Computed values

Crystal & Symmetry & Case & Functional & Remark & E$_{f}$ [eV/atom] \\
\hline
A15 Cr$_{3}$Rh & - & - & MS0 & - & 0.3 \\
Zr$_{4}$CuP & P4/mcc & - & DFT-LDA & doubtful: it includes the strain energy of another functional's geometry & -0.6 \\
Mn$_{2}$Co$_{2}$Pt$_{2}$AlGa & Pmn2$_{1}$ & 2/2 superlattice & DFT (PBEsol) & - & -0.4 \\
Ti$_{3}$Pb & Pm$\bar{3}$n & - & DFT-LDA & doubtful: it includes the strain energy of another functional's geometry & -0.1 \\
FeCoPt$_{2}$Ni$_{2}$ & P$\bar{6}$m2 & 2/2 superlattice & DFT (PBEsol) & - & -0.1 \\
BaHgGe & P6$_{3}$/mmc & - & DFT-LDA & doubtful: it includes the strain energy of another functional's geometry & -0.7 \\
Ba$_{6}$SnGeO$_{2}$ & P4/mmm & 1/1 superlattice & SOGGA & - & -1.4 \\
TaTiSi$_{2}$ & Pmc2$_{1}$ & 2/2 superlattice & DFT-LDA & doubtful: it includes the strain energy of another functional's geometry & -0.7 \\
TaAlSi & P2$_{1}$/m & 4/4 superlattice & PET-OMat-S (machine-learned potential) & - & -0.3 \\
YNi$_{2}$Ge$_{2}$ & P4/nmm & - & DFT (PBEsol) & - & -0.8 \\
B2 VRu & Pm-3m & - & RPA@r2SCAN & - & -0.3 \\
FeRuSi$_{4}$ & P4/mmm & 1/1 superlattice & PET-OMat-S (machine-learned potential) & - & -0.4 \\
In$_{2}$BrCl & Pmmn & 2/2 superlattice & PET-OMat-S (machine-learned potential) & - & -0.9 \\
AgAuAl$_{2}$ & Pm & 3/3 superlattice & r2SCAN meta-GGA & - & -0.2 \\
Ca$_{4}$AgAuN$_{2}$ & C2/m & 2/2 superlattice & DFT (PBEsol) & - & -0.8 \\
Zr$_{2}$CdC & Cmcm & - & DFT (PBEsol) & - & -0.7 \\
Ce$_{2}$Au$_{2}$SiGe & P3m1 & 1/1 superlattice & r2SCAN meta-GGA & doubtful: it includes the strain energy of another functional's geometry & -0.8 \\
BeMgCdSSe$_{2}$ & Pmm2 & 1/1 superlattice & optPBE-vdW & doubtful: it includes the strain energy of another functional's geometry & -0.9 \\
CsSbS$_{2}$ & R3m & - & RPA@r2SCAN & - & -0.8 \\
MoWCr2Ni2 & Pmma & 2 + 2 superlattice & PET-OMat-S (machine-learned potential) & - & 0.0 \\
TiTaV$_{2}$Ge$_{2}$ & P4mm & - & AM05 & doubtful: it includes the strain energy of another functional's geometry & -0.5 \\
TaFe2Ni2Zn & Imm2 & 1 + 1 superlattice & r2SCAN meta-GGA & doubtful & -0.1 \\
MnPtNi$_{6}$ & P4/mmm & 1/1 superlattice & PET-OMat-S (machine-learned potential) & - & -0.1 \\
A15 Mo3Pt & Pm-3n & - & HSE06 hybrid DFT & doubtful: it includes the strain energy of another functional's geometry & -0.1 \\